Calculated properties

| Formula | Space group | System | Theory | Remark | Formation energy [eV] |
|---|---|---|---|---|---|
| La₆CoZn₂ | P6̄2m | neutral native cobalt interstitial, 27-atom cell, from the pure elements | HSE06 | doubtful: it includes the strain energy of another functional's geometry | 0.7 |
| Y4Ga2O | I4/mmm | neutral O vacancy, 35-atom cell, from the pure elements | PBEsol | - | 6.2 |
| VMoC | P3m1 | neutral vacant molybdenum site, 27-atom cell, from the pure elements | rMS-RPBEl | doubtful: it includes the strain energy of another functional's geometry | 3.6 |
| Na₂MgZrSe₄ | P2/m | neutral antisite sodium on the zirconium sublattice, 32-atom cell, from the pure elements | r2SCAN | - | 5.2 |
| Mg₂Pt₅Au | Pbam | neutral vacant gold site, 32-atom cell, from the pure elements | r2SCAN+SOC | doubtful: it includes the strain energy of another functional's geometry | 1.4 |
| Ir₂PdSi₂ | P4/mbm | neutral vacant palladium site, 40-atom cell, from the pure elements | r2SCAN+SOC | doubtful: it includes the strain energy of another functional's geometry | 0.6 |
| Ag3TaSSe3 | R3m | neutral S vacancy, 32-atom cell, from the pure elements | GAM | doubtful: it includes the strain energy of another functional's geometry | 1.2 |
| ordered Ba₀.₅Sr₀.₅Te | P4/mmm | neutral vacant barium site, 32-atom cell, from the pure elements | r2SCAN | - | 6.7 |
| copper diphosphide (CuP₂) | P2₁/c | neutral native phosphorus interstitial, 24-atom cell, Cu-rich | r2SCAN | doubtful: it includes the strain energy of another functional's geometry | 3.6 |
| Ba₄Zn₃ | R3̄m | neutral vacant zinc site (8-fold site), 28-atom cell, Zn-rich | PBEsol | - | 0.6 |
| Y₂ScZn | P4mm | neutral native zinc interstitial, 32-atom cell, from the pure elements | r2SCAN | - | 0.4 |
| Ga7As5Sb2 | Cm | neutral Sb vacancy (site 2 of 2), 42-atom cell, from the pure elements | SCAN+rVV10 | doubtful: it includes the strain energy of another functional's geometry | 2.5 |
| Ni3C | P6322 | neutral C interstitial, 24-atom cell, Ni-rich | AM05 | doubtful: it includes the strain energy of another functional's geometry | 0.9 |
| ordered In₀.₅Al₀.₅As₀.₆₂₅Sb₀.₃₇₅ | Cm | neutral antisite antimony on the indium sublattice (site 3 of 4), 32-atom cell, from the pure elements | AM05 | doubtful: it includes the strain energy of another functional's geometry | 1.5 |
| Co₂Pd | P6̄2m | neutral vacant palladium site, 36-atom cell, Pd-rich | optPBE-vdW | doubtful: it includes the strain energy of another functional's geometry | 1.3 |
| Zr₅C₄N | Immm | neutral vacant zirconium site (site 3 of 3), 30-atom cell, from the pure elements | HSE06 | doubtful: it includes the strain energy of another functional's geometry | 8.6 |
| TaIrSi | Pnma | neutral interstitial carbon, 24-atom cell, from the pure elements | MACE-MPA-0 (machine-learned potential) | - | 1.8 |
| Rb₂Te₅ | C2/m | neutral vacant rubidium site, 28-atom cell, Rb-rich | r2SCAN+D3(BJ)+SOC | doubtful: it includes the strain energy of another functional's geometry | 3.0 |
| KBa₂TlI₆ | R3 | neutral vacant barium site (site 1 of 2), 30-atom cell, from the pure elements | r2SCAN | - | 7.5 |
| HfSn4S3Se7 | P3m1 | neutral Se vacancy (site 7 of 7), 45-atom cell, from the pure elements | optB88-vdW | doubtful: it includes the strain energy of another functional's geometry | 1.0 |
| Ag₄Cu | I4/mmm | neutral vacant silver site (next to 8 Ag and 4 Cu), 25-atom cell, Cu-rich | HSE06 | doubtful: it includes the strain energy of another functional's geometry | 1.0 |
| In3Al5N8 | Cm | neutral In vacancy (site 3 of 3), 48-atom cell, from the pure elements | AM05 | doubtful: it includes the strain energy of another functional's geometry | 6.1 |
| SnGeSSe3 | C2/m | neutral Se vacancy (site 3 of 3), 24-atom cell, from the pure elements | r2SCAN+D3(BJ) | - | 0.9 |
| MgVRuCo | F4̄3m | neutral vacant magnesium site, 32-atom cell, from the pure elements | PET-OMat-S (machine-learned potential) | - | 1.9 |